| crystal | symmetry | system | theory | remark | result |
|---|---|---|---|---|---|
| NdCsO2 | #166 | at 8 GPa | DFT (r2SCAN) | without LO-TO splitting | top zone-centre optical mode 470 cm^-1 |
| InGaSSe | P3m1 | +0.75% biaxial strain in the (0001) plane | DFT (LDA) | - | atomic volume 24 Å^3/atom |
| Li2In | I4/mmm | - | DFT-PBEsol | - | ρph(300 K) in the ab plane 9.107 μΩ·cm; c-axis electron-phonon resistivity at 300 K 40.43 μΩ·cm; EPC constant λ 0.451; 300 K electron mean free path 9.868 nm |
| AgCuZrMg | #216 | - | DFT-PBEsol | - | density of states within about 0.2 eV of the Fermi energy 0.480 states/eV per atom; Fermi-surface average of vF 4.637 10⁵ m/s; GH 42.32 GPa; E_VRH 112.2 GPa; elastic stiffness coefficient c11 140.0 GPa; elastic stiffness coefficient c12 90.46 GPa |
| FeAl | Imma | at 6 GPa | PBEsol+DMFT | doubtful: the cells may differ in a second way, such as a distortion that only some of them made, so their differences needn't come from the stated change | largest persistent d-electron local moment in the paramagnet 0.964 μ_B; max. d-shell μ_inst 1.910 μ_B; quasiparticle mass renormalization 2.579 |
| RhLiF4 | #65 | - | HSE06+D3(BJ) | - | heat of formation -2.2 eV per atom |
| Sc3Pd2Ag | P4/mmm | - | r2SCAN+rVV10 | - | heat of formation -0.7 eV per atom |
| VTi3CN3 | #99 | - | DFT-PBEsol | - | density of states within about 0.2 eV of the Fermi energy 0.476 states/eV per atom; GH 203.6 GPa; E_VRH 498.2 GPa; elastic stiffness coefficient c11 555.9 GPa; elastic stiffness coefficient c12 222.8 GPa; elastic stiffness coefficient c13 124.6 GPa |
| Zn3SSe2 | #156 | - | DFT (LDA) | - | heat of formation -0.7 eV per atom |
| AgPd2SrBa | #5 | - | DFT (r2SCAN) | - | mass density 7.059 g/cm3; average nearest-neighbor distance 2.956 Å; average bond length from Sr to its 15 closest atoms 3.536 Å; average bond length from Ba to its 15 closest atoms 3.538 Å |
| K2NiF4-type C2S | - | +2% biaxial strain in the (100) plane | ωB97X | - | calculated energy band gap 11.3 eV |
| GaAl3AsSb3 | Amm2 | at 1 GPa | DFT-PBEsol | - | lowest optical phonon frequency at Γ (imaginary shown as negative) 42.48 cm^-1 |
| Zn2SnSeS3 | Cm | - | PBEsol+U | doubtful: it includes the strain energy of another functional's geometry | energy relative to the composition-weighted average of Zn2SnSe4 and Zn2SnS4 in their I-42m forms 2.873 meV/atom |
| AgRbH2Br4 | #23 | - | hybrid DFT (HSE06) | - | calculated minimum direct band gap 4.432 eV |
| Mg2SSe | #166 | at 2.5 GPa | RS-DDH | - | calculated energy band gap 3.2 eV |
| PdAuY2 | #225 | on the lattice of Y2RhPd | vdW-DF3-opt2 | - | density of states within about 0.2 eV of the Fermi energy 0.716 states/eV per atom; Fermi-surface average of vF 5.130 10⁵ m/s |